Computed values

DFT-r2SCAN run on PbMgO3 in R3c, no. 161 finished: magnetic moment per atom = 0.00 μB per atom
DFT-r2SCAN run on Th2ZrO6 in C2/c, no. 15 finished: magnetic moment per atom = 0.00 μB per atom
DFT-HSE06 run on SrNd2Co2ThO8 in P4/mmm (remark: 4f moments left out) finished: magnetic moment per atom = 0.00 μB per atom
vdW-DF-cx run on LaBiOSe2 in P4/nmm, no. 129 finished: magnetic moment per atom = 0.00 μB per atom
r2SCANh run on Pt31GeS32 in Amm2 finished: magnetic moment per atom = 0.00 μB per atom
HSE06+D3 run on CuSbAs2 in I-42d finished: magnetic moment per atom = 0.00 μB per atom
DFT-r2SCAN run on ScTi3Sn7SbO16 in C2/m, no. 12 finished: magnetic moment per atom = 0.00 μB per atom
DFT-r2SCAN run on LiLaNi in Pnma finished: magnetic moment per atom = 0.00 μB per atom
DFT-r2SCAN run on Bi2TiTeO8 in P-1 finished: magnetic moment per atom = 0.00 μB per atom
r2SCAN+rVV10 run on Cs2MgSnSe2S2 in P-42_1m, no. 113 finished: magnetic moment per atom = 0.00 μB per atom
r2SCAN+rVV10 run on Mg4Cd10SnTe16 in I-42m, no. 121 finished: magnetic moment per atom = 0.00 μB per atom
DFT-r2SCAN run on Ga14O20S in P-1, no. 2 finished: magnetic moment per atom = 0.00 μB per atom
r2SCAN+rVV10 run on La in C2/m (remark: the magnetic order is undecided) finished: magnetic moment per atom = 0.00 μB per atom
r2SCAN+rVV10 run on Zn2AsBr in Pna2_1, no. 33 finished: magnetic moment per atom = 0.00 μB per atom
DFT-r2SCAN run on Sc3InO6 in R3, no. 146 finished: magnetic moment per atom = 0.00 μB per atom
DFT-r2SCAN run on Li4Ta3Mo4Re3N16 in Amm2, no. 38 finished: magnetic moment per atom = 0.00 μB per atom
DFT-r2SCAN run on Ta3Co2Sb2 in I4/mmm, no. 139 finished: magnetic moment per atom = 0.00 μB per atom
DFT-HSE06 run on CuSi2P3 in Cc, no. 9 finished: magnetic moment per atom = 0.00 μB per atom
DFT-r2SCAN run on HfCoP in Pnma, no. 62 finished: magnetic moment per atom = 0.00 μB per atom
DFT-r2SCAN run on W24N47Cl in P1, no. 1 finished: magnetic moment per atom = 0.00 μB per atom
DFT-r2SCAN run on MgTi3C2N2 in P4/mmm finished: magnetic moment per atom = 0.00 μB per atom
DFT-HSE06 run on ordered Mg0.25Zn0.75O in Pm-3m, no. 221 finished: magnetic moment per atom = 0.00 μB per atom
DFT-r2SCAN run on Ba4Sr5Cd3Mo4O24 in P-1, no. 2 finished: magnetic moment per atom = 0.00 μB per atom
r2SCAN+U run on CsFeTi2O6 in Immm, no. 71 finished: magnetic moment per atom = 0.00 μB per atom